HfNiSi (P4/nmm) was studied in N12, where its volume equals 14.5 Å³/atom. Ag2Al2Se3Te (C2, monoclinic) was studied in optB86b-vdW, where its directional harmonic mean hole mass ⟨1/mh*⟩⁻¹ equals 0.320 m_0. Within r2SCAN+D3(BJ), Hf3Te2 (I4/mmm) (+1.5% biaxial strain in the (001) plane) is found to have a density of electronic states g(E) within roughly 0.2 eV on either side of the Fermi level of 0.474 states/eV per atom, a strain energy of 7.528 meV/atom and a direction-averaged in-plane stress σip (positive for tension) of 3.257 GPa. CdHgSeTe (R3m, rhombohedral) was studied in PBEsol, where its volume equals 31.4 Å³/atom. KTlGeCl6 (F-43m, cubic) was studied in PET-OMat-S (machine-learned potential) (remark: without LO-TO splitting), where its top zone-centre optical mode equals 292 1/cm. Within MACE-MPA-0 (machine-learned potential), Zn2Ga2O5 (R3m) (+3% biaxial strain in the (10-10) plane) is found to have a volume of 11.7 Å³/atom. dititanium carbide (Ti2C) (Cmcm, orthorhombic) (at the lattice parameters of Ti2O) was studied in PBEsol, where its density of electronic states g(E) within roughly 0.2 eV on either side of the Fermi level equals 0.596 states/eV per atom, its isotropically averaged Drude plasma energy equals 3.838 eV and its ⟨ρλ⟩ (orientational average) equals 11.59 10⁻¹⁶ Ω m². Within optB88-vdW, FeCoPd2P2 (P-4m2, tetragonal) is found to have a volume of 12.9 Å³/atom. Within PBEsol, BaVNiP2 (I-4m2, tetragonal) (under biaxial strain of +0.8% in the (110) plane) is found to have a magnetic moment of 0.19 μ_B/atom. LaNaS2 (R3m, rhombohedral) was studied in PBEsol (remark: without LO-TO splitting), where its top zone-centre optical mode equals 248 1/cm. MgHgSn2P4 (I-4) was studied in PET-OMAD-S (machine-learned potential), where its volume equals 24.8 Å³/atom. Within MACE-MPA-0 (machine-learned potential), TiWPtCu (Pmmm, orthorhombic) (remark: doubtful: it relaxed to a cell whose proportions differ from the given one's by over 8%) is found to have a K0 of 232 GPa. Within PBEsol, TlGeSbCl6 (P312) is found to have a volume of 31.1 Å³/atom. Within PBE0, Ag2ScGaSe4 (I-4) (remark: without LO-TO splitting) is found to have a top zone-centre optical mode of 277 1/cm. Ti6N (Cmmm, orthorhombic) was studied in HSE12, where its K0 equals 148 GPa. Ca2NiAuIn4 (Amm2) was studied in PBEsol (remark: without LO-TO splitting), where its top zone-centre optical mode equals 192 1/cm.